compound  case  method  remark  result
a-HfO$_2$ with an OH site density of 6.7 sites/nm²  reaction [C4H9S]* + Hf(MeCp)2Me(OMe) → Me* + [C4H9S]Hf(MeCp)2(OMe) (Hf(MeCp)2Me(OMe) = methoxo(methyl)bis(methylcyclopentadienyl)hafnium) at a full inhibitor layer of butanethiol (bound by BuSH + OH* → C4H9S* + H2O; 3.3 per nm²), less one molecule per cell,, 1.19 nm² cell, gas at 10 Pa  transition-state theory on ωB97M-V//r2SCAN+rVV10  not checked against measurements; one patch of a glass that a learned potential made; with estimated vibrations  base-10 logarithm of the unimolecular rate constant from the adsorbed state in s⁻¹ at 250 °C -2.3
bare Mo(110)  ordered monolayer of the phosphonic acid C12H11O3P (R-PO(OH)2 → RPO3H* + ½ H2, R = biphenyl-4-yl), 3.58 molecules per nm², 1 per cell  rev-vdW-DF2  not checked against measurements  average reaction energy per adsorbate (uncoated surface and gas as reference, negative = favourable) -3.34 eV; monolayer formation energy per unit area from the uncoated surface and the gas (negative if favourable) -12.0 eV/nm²; φ (uncoated substrate) 4.83 eV
methylated amorphous SiO$_2$ with 2.8 Si-CH$_3$/nm² and 1.4 OH/nm² (model of SiOCH)  reaction PhCOOH → C7H5O2* + H* (by O-H scission, opening one of the surface's Si-O bonds; PhCOOH = benzoic acid), 1.45 nm² cell, gas at 10 Pa  transition-state theory on HSE06-D3(BJ)//r2SCAN+rVV10  r2SCAN+rVV10 missed its lab check on sticking probabilities; one patch of a glass that a learned potential made; the product can fall back, so it assumes a further step that takes 1 s; the slab may have a lower form; with estimated vibrations  log₁₀ of the net reaction rate per surface site (s⁻¹) at 150 °C, side reactions ignored -14.5; log₁₀ of the net reaction rate per surface site (s⁻¹) at 250 °C, side reactions ignored -14.5; log₁₀ of the net reaction rate per surface site (s⁻¹) at 350 °C, side reactions ignored -14.5; log₁₀ of the net reaction rate per surface site (s⁻¹) at 450 °C, side reactions ignored -14.5
decomposition of chemisorbed or physisorbed Ir(CH$_2$CHCH$_2$)(CO)$_3$ to surface-bound Ir(CH$_2$CHCH)(CO)$_3$ and H on Al/Ir-terminated IrAl(110)  -  optB88-vdW//rev-vdW-DF2  this method puts whole depositions too far uphill  reaction energy for separately adsorbed reactants and products 0.18 eV
InGaZnO$_4$ in the amorphous state  O atom (bonded to 1 In, 1 Ga and 1 Zn; 3.27 Å from the defect) at interstitial H (charge +1; as a hydroxyl; nearest metals In at 2.4 Å, In at 2.7 Å, Zn at 2.8 Å, Ga at 2.8 Å and In at 2.9 Å)  HSE06 on r2SCAN geometries  such values missed their lab check; a learned potential made the glass; the sign means little, as η is near 1  C_Q(¹⁷O) -3.63 MHz
O⁻ formation from gas-phase YOF⁻ by neutral loss of YF  -  ωB97M-V//ωB97X-D3(BJ)  not checked against measurements  ΔE of dissociation at 0 K 5.71 eV
clean Cu(111)  HfCl4 adsorbed on a full inhibitor layer of (dimethylamino)dimethyl(octyl)silane (bound by SiMe2(nOct)(NMe2) → SiC12H28N* + ½ H2; 1.3 per nm²), less one molecule per cell,, 1.48 nm² cell, gas at 10 Pa  transition-state theory on r2SCAN+rVV10  not checked against measurements; with estimated vibrations  log10(θ) at adsorption-desorption equilibrium for the intact molecule, 250 °C, reactions ignored 0.0
clean Ru(0001)  bis(2,4-dimethylpentadienyl)ruthenium adsorbed on a full inhibitor layer of bis(dimethylamino)dimethylsilane (bound by SiMe2(NMe2)2 → SiC6H17N2* + ½ H2; 1.9 per nm²), less one molecule per cell,, 1.57 nm² cell  optB88-vdW//r2SCAN+rVV10  not checked against measurements  E$_{ads}$ of the molecule (negative = bound) -0.26 eV
an O vacancy in a stack of amorphous Al2O3 between W(110) electrodes with 6.2 more O per nm²  3.6 Å from the electrode's outer plane at interface 2, in the amorphous Al2O3, at a site bonded to 3 Al, 8.8×10¹³ per cm²  LAK  one site in one model; only metastable here; not checked against measurements  E$_f$ at the electrode's E$_F$ (O$_2$ molecule reference) 6.92 eV; ΔE(O at this site → O interstitial inside the metal electrode), negative if downhill 7.70 eV; energy to move O from this site to the nearer interface (negative if favorable) 2.94 eV
an isolated pair of neutral Cr and Tc atoms  lowest electronic state found, the interaction energy over the bare nuclei's repulsion  scalar-relativistic r2SCAN  not checked against measurements  Coulomb screening function at an internuclear distance of 0.25 Å 0.177; Coulomb screening function at an internuclear distance of 0.3 Å 0.140; Coulomb screening function at an internuclear distance of 0.35 Å 0.109; Coulomb screening function at an internuclear distance of 0.4 Å 0.0867; Coulomb screening function at an internuclear distance of 0.45 Å 0.0700; Coulomb screening function at an internuclear distance of 0.5 Å 0.0570
Rh2Si-terminated MnP-type RhSi(101) / 7 atomic planes of N-terminated rock-salt TiN(111) / Rh2Si-terminated MnP-type RhSi(101) junction  listed from the bottom up, matched at 4:14:4 surface cells, strained by up to 3.8%, each crystal's close-packed rows turned from the last one's by 8° then 8°, the two leads aligned  PBEsol + Landauer transport  the same calculation in r2SCAN missed its lab check on sharp joins of pure metals; an idealized interface; may not be converged; a lower structure may exist  Sharvin-corrected specific resistance 9.73 fΩ m²; mean electron reflection probability 67.3 %; specific Landauer conductance (per unit area) 0.06917 ×10¹⁵ S/m²
bare p(2×2) buckled-dimer (100) surface of silicon modified by adding 1.7 HBr per square nanometer  recoil ejection of Br from the surface, kick along the outward normal to the Br atom, which has 1 Br-Si bond to the surface and is outermost, 1.18 nm² cell at 0 K  PBEsol on r2SCAN geometries  the same calculation in r2SCAN missed its lab check on differences between elements' cohesive energies  E$_{removal}$ (neutral Br to infinite separation, unrelaxed) 3.83 eV